{"compound": "Hf₆NiTe₂", "space_group": "P6̄2m", "method": "DFT (r2SCAN)", "λ at the reflectance dip [nm]": 430, "reflectance at the dip minimum [%]": 45}
{"compound": "Ba8Pt2AuIn", "space_group": "P2/m", "method": "DFT (r2SCAN)", "principal EFG component Vzz at the In site [×10²¹ V/m²]": -4.91, "In quadrupolar asymmetry parameter ηQ": 0.88, "magnitude of CQ(In) [MHz]": 91.6, "highest-frequency In NQR line [MHz]": 14.3}
{"compound": "Co₂Rh", "space_group": "C2/m", "method": "r²SCAN with spin–orbit coupling", "magnetocrystalline anisotropy constant [MJ/m³]": 0.41, "MCA energy [meV per magnetic atom]": 0.046, "anisotropy field [T]": 0.65, "magnetic hardness parameter κ": 0.46, "upper limit of the energy product [kJ/m³]": 470, "spin magnetization [T]": 1.56}
{"compound": "β-NaCaAlF₆", "method": "DFT (r2SCAN)", "hole effective mass along c [m_0]": 25}
{"compound": "Zr₂Pt₂In", "space_group": "P4/mbm", "method": "DFT (r2SCAN)", "cell volume per atom [Å³ per atom]": 19.5}
{"compound": "MoPd6Cu", "space_group": "P4/mmm", "method": "DFT (r2SCAN)", "magnitude of CQ(Cu) [MHz]": 5.04, "highest-frequency Cu NQR line [MHz]": 2.52}
{"compound": "indium monotelluride", "space_group": "P6̄m2", "method": "r²SCAN+rVV10", "E(VB) − E(VB−1) [eV]": 0.94}
{"compound": "indium sulfide", "space_group": "C2/m", "method": "r²SCAN+rVV10", "me* [m_0]": 0.22}
{"compound": "BaAl₄Sb₂O₁₂", "space_group": "I4/m", "method": "r²SCAN shifted to the HSE06 gap", "direct absorption edge (α = 1 μm⁻¹) [eV]": 5.97, "calculated E_onset − Eg [eV]": 0.51, "direct absorption edge (α = 10 μm⁻¹) [eV]": 6.46, "coefficient of direct absorption for 589 nm light [per μm]": 0.00, "theoretical maximum power conversion efficiency of a 0.5 μm thick solar cell from direct absorption [%]": 0.0}
{"compound": "NaLi₃SiO₄", "space_group": "I4₁/a", "method": "DFT (r2SCAN)", "mean Bader charge on sodium atoms [e]": 0.88, "mean Bader charge on lithium atoms [e]": 0.89, "mean Bader charge on silicon atoms [e]": 3.29, "mean Bader charge on oxygen atoms [e]": -1.71}
{"compound": "Tb₄MgIr", "space_group": "F4̄3m", "method": "DFT (r2SCAN)", "average atomic basin volume of terbium from Bader analysis [Å³]": 25.0, "average atomic basin volume of magnesium from Bader analysis [Å³]": 26.5, "average atomic basin volume of iridium from Bader analysis [Å³]": 33.8}
{"compound": "Sc₃Rh₂Sn", "space_group": "P4/mmm", "method": "DFT (r2SCAN)", "stiffness matrix element C11 [GPa]": 217, "stiffness matrix element C12 [GPa]": 42.3, "stiffness matrix element C13 [GPa]": 74.9, "stiffness matrix element C33 [GPa]": 156, "stiffness matrix element C44 [GPa]": 38.6, "stiffness matrix element C66 [GPa]": 31.5}
{"compound": "RaAm(PO4)2", "space_group": "C2/c", "method": "DFT (r2SCAN)", "opposite-spin valence band edge below the VBM [eV]": 0.46, "spin splitting between the conduction band edges [eV]": 2.09}
{"compound": "Hf₅Ir₆Zn", "space_group": "Immm", "method": "DFT (r2SCAN)", "mean Bader charge on hafnium atoms [e]": 1.80, "mean Bader charge on iridium atoms [e]": -1.56, "mean Bader charge on zinc atoms [e]": 0.34}
{"compound": "SrHfV₂O₈", "space_group": "C2/m", "method": "DFT (r2SCAN)", "first-order pressure coefficient of the electronic gap [meV/GPa]": 18.4, "calculated band gap volume deformation potential [eV]": -0.89, "calculated rate of change of the minimum vertical gap with the natural logarithm of volume [eV]": -1.32, "bulk modulus of elasticity [GPa]": 48.5}
{"compound": "Ca₂Mg₃Zn₃Ge₃", "space_group": "P6̄2m", "method": "DFT (r2SCAN)", "volume-normalized absorption cross section of a small nanosphere in water (400–700 nm) [μm²/μm³]": 8.4, "volume-normalized absorption cross section of a small nanosphere in water (700–1350 nm) [μm²/μm³]": 5.3}